Calculated properties

Calculations on C15 TiCo2 (Fd-3m, cubic) with r2SCAN meta-GGA yield a CIELAB lightness L* of 79, a CIE a* of 5, a b* coordinate in CIELAB colour space of -2 and a chroma (C*ab) of 6.
With r²SCAN+rVV10, we obtain for Cs2 Pa1 Sc2 Se6 (C2/m, monoclinic) a site-projected magnetic moment of Pa of 0.95 μB.
Calculations on Ag4 Al2 Y1 (I4/mmm, tetragonal) with r2SCAN meta-GGA yield a CIELAB lightness L* of 79, a CIE a* of -2, a b* coordinate in CIELAB colour space of -4 and a chroma (C*ab) of 5.
Calculations on Ni1 Pt1 Ru1 Ta1 (Pmmm, orthorhombic) with r2SCAN meta-GGA yield an interband part of Im ε(ω) at a photon energy of 3 eV of 27 and an interband part of Im ε(ω) at a photon energy of 5 eV of 9.3.
Calculations on Pr3 Pt2 (R-3, rhombohedral) with r2SCAN meta-GGA yield an interband part of Im ε(ω) at a photon energy of 3 eV of 9.1 and an interband part of Im ε(ω) at a photon energy of 5 eV of 7.3.
With r2SCAN meta-GGA, we obtain for Pb7TeO13 (R3m) a first-neighbor distance r(Te–O) of 1.93 Å and a first-neighbor distance r(Pb–O) of 2.14 Å.
With r²SCAN+rVV10, we obtain for Tl3Pu2TiSe6 (C2/m) a titanium electric field gradient (Vzz) of 5.45 ×10²¹ V/m², a titanium electric field gradient (EFG) asymmetry parameter of 0.52, a Ti quadrupolar coupling constant CQ (absolute value) of 32.5 MHz and a highest ν_NQR(Ti) of 6.78 MHz.
With r2SCAN meta-GGA, we obtain for Ba2 In1 Pt2 (Immm, orthorhombic) a ΔHf of -0.79 eV/atom.